gas-phase reaction Ru(EtCp)Me(CO)2 → Ru(EtCp)(CO)2 + Me
functional: PBE0-D3(BJ)
d_reactant(Ru-C), leaving ligand: 2.134 Å
total Wiberg-Mayer bond index to the leaving ligand: 0.70
relaxed force constant of the dissociating bond: 194 N/m
q_Bader(LG), reactant (LG = leaving group): -0.23 e
bond snapping energy (electronic, unrelaxed fragments): 282 kJ/mol

gas-phase reaction RuCp(SiH3)(CO)2 → RuCp(SiH3)(CO) + CO
functional: PBE0-D3(BJ)
d_reactant(Ru-C), leaving ligand: 1.859 Å
total Wiberg-Mayer bond index to the leaving ligand: 1.06
relaxed force constant of the dissociating bond: 354 N/m
q_Bader(LG), reactant (LG = leaving group): -0.19 e
bond snapping energy (electronic, unrelaxed fragments): 288 kJ/mol